First-principles data

The recoil ejection of SiCl from the surface of bare p(2×2) buckled-dimer (100) surface of silicon modified by adding 3.4 chlorine atoms per square nanometer (one run with SiCl recoiling as a unit at an initial 9.252 eV along the outward normal, bound to the surface by 3 Si–Si bonds, its Si starting 1.94 Å below the uppermost atom, 1.18 nm² supercell at 0 K) was studied in r2SCAN molecular dynamics, where its mag. moment on the SiCl (atomic spheres, 9.83 fs) equals 0.00 μ_B, its mag. moment on the SiCl (atomic spheres, 20.48 fs) equals 0.00 μ_B, its mag. moment on the SiCl (atomic spheres, 34.36 fs) equals 0.00 μ_B, its mag. moment on the SiCl (atomic spheres, 51.15 fs) equals 0.00 μ_B, its mag. moment on the SiCl (atomic spheres, 69.59 fs) equals 0.02 μ_B and its mag. moment on the SiCl (atomic spheres, 93.03 fs) equals 0.12 μ_B.